Compound, Symmetry, System, Method, Result
Ag₂CdSnTeS₂Se, Cm, uniaxial strain ∥ [010]: -1.2%, DFT (r2SCAN), "energy relative to the unstrained cell 0.586 meV/atom; uniaxial stress, positive in tension -0.531 GPa"
laitakarite (Bi₄Se₃), -, "under biaxial strain of +2% in the (101̄0) plane, other dimensions fixed", r2SCAN+D3(BJ), "energy relative to the unstrained cell 5.984 meV/atom; mean in-plane stress, positive in tension 1.463 GPa"
Ba₄Sn₃Ge₉, Cm, uniaxial strain ∥ [001]: +0.8%, PET-OMat-S (machine-learned potential), "energy relative to the unstrained cell 0.283 meV/atom; uniaxial stress, positive in tension 0.427 GPa"
In₂Al₅As₆Sb, R3m, "uniaxial ε_[11̄00] = +1.5%, ε⊥ = 0", DFT (r2SCAN), "energy relative to the unstrained cell 2.086 meV/atom; uniaxial stress, positive in tension 1.768 GPa"
PtLi₇, Fm3̄m, +1% (001) biaxial strain, DFT-PBEsol, "energy relative to the unstrained cell 0.111 meV/atom; mean in-plane stress, positive in tension 0.154 GPa"
Ni₃Si₄, C2/m, -1.2% (010) biaxial strain, SevenNet-l3i5 (machine-learned potential), "energy relative to the unstrained cell 1.957 meV/atom; mean in-plane stress, positive in tension -2.126 GPa"
MoRh₃Al₂, P4/mmm, uniaxial strain ∥ [001]: -1.5%, DFT-PBEsol, "energy relative to the unstrained cell 2.470 meV/atom; uniaxial stress, positive in tension -3.936 GPa"
VNbO4, P21/m, +6.75% shear strain between [001] and [100], PET-OMat-S (machine-learned potential), energy relative to the unstrained cell 4.570 meV/atom; shear stress 1.169 GPa